Computed values

According to r²SCAN, MgWO4·H2O [P-1] has a ρ of 4.52 g cm⁻³, a signed distance to the hull of all other phases (positive above) of 19 meV/atom and a crystal binding energy relative to isolated atoms of 5.27 eV atom⁻¹.
According to r²SCAN, GdScAl2O6 [Pmc2_1] has a largest atomic magnetic moment of 6.84 Bohr magnetons, a μ0M of 0.00 T and a magnetic energy difference ΔE = E_other − EFM (lowest-energy other order) of -2 meV per magnetic atom.
According to HSE06, CdInAsTe [R3m] has a computed band gap of 0.4 eV.
According to HSE06, Na3Ag3As2 [R-3m] has a computed smallest direct gap of 1.05 eV, a computed band gap with SOC of 0.72 eV, a ρ of 4.73 g cm⁻³ and a signed distance to the hull of all other phases (positive above) of 5 meV/atom.
According to BEEF-vdW, on RPBE's structures, the (011) surface of PdSbO4 [P2_12_12] has an OH adsorption energy (BEEF-vdW) of -0.11 eV, an OOH adsorption energy (BEEF-vdW) of 3.27 eV and a BEEF-vdW adsorption energy of OH relative to that of OOH of -3.38 eV.
At the r²SCAN level, Sc3C2Cl [P63/mmc] shows a formation energy from the elements of -1.2 eV atom⁻¹.
According to GGA-PBEsol, Ti8C3N4 [R-3m] has a G of 181 GPa and a Young's modulus E of 440 GPa.
At the the study of adsorption in HSE06+D4 (starting from r2SCAN's structures) level, the (10-1) surface of X2-scandium monosilicate (slab: large) shows an OH adsorption energy (HSE06+D4) of 1.82 eV.